Simulation summary

(100)-oriented silicon with 10.2 × 10¹⁴ chlorine atoms/cm² added to its bare p(2×2) asymmetric-dimer surface, one impact of a neutral 35 eV Ar atom, incident along the normal, aimed at a point 0.1 Å from the middle of the widest gap between the top atoms, on a line that passes 0.29 Å from Cl 1.1 Å below the top and 0.60 Å from Si 3.0 Å below the top, slab at 0 K, depths below the host's highest atom, negative above it by r2SCAN molecular dynamics (remark: one trajectory, not a mean) -> distance of the incident particle from the nearest target atom 1 fs into the simulation 3.66 Å, distance of the incident particle from the nearest target atom 6 fs into the simulation 3.01 Å, distance of the incident particle from the nearest target atom 11 fs into the simulation 2.37 Å, distance of the incident particle from the nearest target atom 16.3 fs into the simulation 1.77 Å, distance of the incident particle from the nearest target atom 21.5 fs into the simulation 1.48 Å, distance of the incident particle from the nearest target atom 24.8 fs into the simulation 1.59 Å